Simulation summary

Task: estimate the r²SCAN result for thallium fluoride (TlF$_4$) (#12).
Answer: E$_g$ (r2SCAN, no SOC) 3.03 eV

Task: estimate the r²SCAN result for ScRhIrGa intermetallic (#216).
Answer: bare Drude plasma energy 2.78 eV, lowest plasmon frequency 14.49 eV, Q$_{LSP}$ (−ε′/ε″) at 633 nm 0.17, solar absorptance of an opaque sample 45 %, visible transmittance T$_{vis}$ at a film thickness of 10 nm 32 % and mean interband ε″ (800–2500 nm) 41

Q: What does r²SCAN give for copper antimonide (Cu$_8$Sb) (#139)?
A: The average Bader charge of Cu is 0.00 e and the average Bader charge of Sb is 0.01 e.

Task: estimate the r²SCAN result for Mg$_2$Zn$_6$Ga intermetallic (#164).
Answer: bare Drude plasma energy 5.93 eV, smallest principal Drude plasma energy ħω_p 5.51 eV, lowest plasmon frequency 12.34 eV, Q$_{LSP}$ (−ε′/ε″) at 633 nm 0.80, solar absorptance of an opaque sample 22 % and visible transmittance T$_{vis}$ at a film thickness of 10 nm 9 %

Task: estimate the r²SCAN result for ScIrGa3 (Pm-3m).
Answer: wavelength of the dip in R(λ) 410 nm and reflectance R(λ$_{dip}$) 44 %

Q: What does r²SCAN give for Ba$_5$Al$_5$Sn intermetallic (#187)?
A: The Al–Al nearest-neighbor distance is 2.71 Å, the minimum Ba–Al interatomic distance is 3.50 Å and the minimum Ba–Sn interatomic distance is 3.50 Å.

Task: estimate the r²SCAN+SOC result for mercury scandium bromide (HgScBr$_3$) (#148).
Answer: energy separation of the spin-split valence bands 0.00 meV, spin-splitting parameter α of the valence band 0.00 eV Å, CB spin splitting 0.00 meV and conduction-band spin-splitting coefficient α 0.00 eV Å

Task: estimate the r²SCAN result for Nb3VMn4 (P4/mmm).
Answer: relative change in magnetic moment per unit volumetric strain, (dM/M)/(dV/V) 2.23 and B 138 GPa

Q: What does r²SCAN give for Sc$_2$Ni intermetallic (#227)?
A: The orbital-resolved DOS at E$_F$ for Sc 3d (eV⁻¹ per Sc atom) is 0.76 and the orbital-resolved DOS at E$_F$ for Ni 3d (eV⁻¹ per Ni atom) is 0.24.

Q: What does r²SCAN give for Tb$_2$Al intermetallic (#62)?
A: The DOS(E$_F$) is 0.77 per eV per atom.

Task: estimate the r²SCAN+rVV10 shifted to the HSE06 gap result for C7H7CoNO6 (C2/c).
Answer: n(589 nm, E ⊥ ab) 1.51, refractive index at 589 nm for light polarized along b 1.86 and refractive index for 589 nm light polarised parallel to the a-axis 1.88

Task: estimate the r²SCAN result for HfIrCu (Cmcm).
Answer: DOS(E$_F$) 0.58 per eV per atom

Task: estimate the r²SCAN result for palladium tin selenide (Pd$_2$SnSe$_3$) (#164).
Answer: interband imaginary permittivity ε″ at 3 eV 11 and interband imaginary permittivity ε″ at 5 eV 5.2

Task: estimate the r²SCAN result for lanthanum germanide (La$_3$Ge$_5$) (#63).
Answer: DOS(E$_F$) 0.65 per eV per atom

Task: estimate the r²SCAN+rVV10 shifted to the HSE06 gap result for IrH2F6 (P21/c).
Answer: zero-frequency electronic refractive index 1.66, electronic contribution to the dielectric constant 2.76, index of refraction at 589 nm 1.75, birefringence in the long-wavelength limit 0.201, birefringence value (Δn) at λ = 589 nm 0.263 and E$_{onset}$ (direct absorption, α = 1/μm) 2.26 eV

Q: What does r²SCAN+U give for magnesium aluminum chromium oxide (MgAlCrO$_4$) (#74)?
A: The n-type DOS effective mass is 1.9 m₀, the CB effective density of states at 300 K is 6.4e+19 per cm³, the energy of the next same-spin conduction band above the lowest conduction band is 0.00 eV, the hole eff. mass is 3.5 m₀, the hole density-of-states effective mass is 7.3 m₀ and the N$_v$ at 300 K is 4.9e+20 per cm³.

Task: estimate the r²SCAN result for CaPd4SnP2 (P4/mmm).
Answer: orbital-resolved DOS at E$_F$ for Ca 3d (eV⁻¹ per Ca atom) 0.22, orbital-resolved DOS at E$_F$ for Pd 4d (eV⁻¹ per Pd atom) 0.30, orbital-resolved DOS at E$_F$ for Sn 5s (eV⁻¹ per Sn atom) 0.039, orbital-resolved DOS at E$_F$ for Sn 5p (eV⁻¹ per Sn atom) 0.66 and orbital-resolved DOS at E$_F$ for P 3p (eV⁻¹ per P atom) 0.28

Task: estimate the r²SCAN result for scandium plutonium sulfide (Sc$_3$PuS$_4$) (#166).
Answer: average Bader charge of Sc 1.65 e, average Bader charge of Pu 1.32 e and average Bader charge of S -1.57 e

Task: estimate the r²SCAN result for hafnium tantalum carbide (HfTa$_5$C$_6$) (#12).
Answer: wavelength of the dip in R(λ) 420 nm and reflectance R(λ$_{dip}$) 26 %

Q: What does r²SCAN give for barium europium protactinium oxide (Ba$_2$EuPaO$_6$) (#14)?
A: The average atomic basin volume of barium from Bader analysis is 24.2 Å^3, the average atomic basin volume of europium from Bader analysis is 15.1 Å^3, the average atomic basin volume of protactinium from Bader analysis is 15.4 Å^3 and the average atomic basin volume of oxygen from Bader analysis is 15.4 Å^3.

Task: estimate the r²SCAN+rVV10 result for Cs$_2$TcICl$_5$ (#107).
Answer: number of electrons in occupied 5p states per Cs atom 6.0, Cs 5p-band center vs. VBM (occupied states) -6.72 eV, number of electrons in occupied 4d states per Tc atom 5.2, Tc 4d-band center vs. VBM (occupied states) -2.92 eV, number of electrons in occupied 5p states per I atom 5.3 and I 5p-band center vs. VBM (occupied states) -1.00 eV

Q: What does r²SCAN give for BaSiTeO$_6$ (#149)?
A: The Ba-site V$_{zz}$ is -18.3 ×10²¹ V/m², the electric field gradient asymmetry η at the barium nucleus is 0.00, the magnitude of the Ba quadrupole coupling constant is 104 MHz, the frequency of the uppermost Ba NQR line is 52.1 MHz, the Si-site V$_{zz}$ is 0.039 ×10²¹ V/m² and the electric field gradient asymmetry η at the silicon nucleus is 0.00.

Q: What does r²SCAN give for strontium lead hafnium oxide (SrPbHf$_2$O$_6$) (#44)?
A: The calculated minimum direct band gap is 4.17 eV and the calculated E$_g$^SOC is 3.54 eV.

Q: What does r²SCAN give for BiCu7O12 (Im-3)?
A: The shear modulus μ is 93.7 GPa, the modulus of elasticity in tension is 244 GPa, the Poisson coefficient is 0.30, the crystal density is 7.30 g cm⁻³, the B is 205 GPa and the universal elastic anisotropy index is 0.01.